[rVV10] trigonal Ge₂InSbTe₅ in #156, neutral O interstitial defect (Oᵢ), 36-atom cell: max. displacement of host atoms = 1.052 angstrom
[DFT (PBEsol)] omega-phase Ti, neutral O interstitial defect (Oᵢ), 36-atom cell: max. displacement of host atoms = 0.121 angstrom
[DFT (PBEsol)] monoclinic Ga₂Al₃AsSb₄ in #8, neutral Ga self-interstitial (Gaᵢ), 30-atom cell: max. displacement of host atoms = 0.128 angstrom
[DFT (PBEsol)] tetragonal ZrGeSb in #129, neutral Zr self-interstitial (Zrᵢ), 24-atom cell: max. displacement of host atoms = 0.447 angstrom
[DFT (PBEsol)] tetragonal PbTiO₃ in #99, neutral H interstitial defect (Hᵢ), 30-atom cell: max. displacement of host atoms = 0.216 angstrom
[DFT (PBEsol)] tetragonal YSe in #139, neutral Y self-interstitial (Yᵢ), under -2% of biaxial strain in the (001) plane, 32-atom cell: max. displacement of host atoms = 0.700 angstrom
[PBE+D3(BJ)] hexagonal NbWS₂Se₂ in #187, neutral O interstitial defect (Oᵢ), 24-atom cell: max. displacement of host atoms = 0.121 angstrom
[rev-vdW-DF2] trigonal ordered W₀.₅Mo₀.₅Te₂ in #164, neutral Mo self-interstitial (Moᵢ), 36-atom cell: max. displacement of host atoms = 2.102 angstrom
[DFT (PBEsol)] hexagonal Sc₆CdIn in #187, neutral C interstitial defect (Cᵢ), 24-atom cell: max. displacement of host atoms = 0.064 angstrom
[PBE+D3(BJ)] trigonal ordered HfS₀.₅Se₁.₅ in #156, neutral Hf self-interstitial (Hfᵢ), 24-atom cell: max. displacement of host atoms = 0.167 angstrom
[PBE+D3(BJ)] trigonal TiSn₂S₃Se₃ in #156, neutral O interstitial defect (Oᵢ), 36-atom cell: max. displacement of host atoms = 0.382 angstrom
[DFT-LDA] orthorhombic PdS₂ in #61, neutral Pd self-interstitial (Pdᵢ), 24-atom cell: max. displacement of host atoms = 0.492 angstrom
[r2SCAN meta-GGA] rhombohedral ordered Sn₀.₂Si₀.₈C in #160, neutral Cu interstitial defect (Cuᵢ), 40-atom cell: max. displacement of host atoms = 0.124 angstrom
[DFT (PBE)] Nb3CN2 in P-6m2, neutral N interstitial, 24-atom cell: max. displacement of host atoms = 0.427 angstrom
[PBE+D3(BJ)] trigonal SnPtSSe₃ in #156, neutral S self-interstitial (Sᵢ), 24-atom cell: max. displacement of host atoms = 0.462 angstrom
[DFT (PBEsol)] LaYO3 in P3m1, neutral La interstitial, 30-atom cell: max. displacement of host atoms = 0.337 angstrom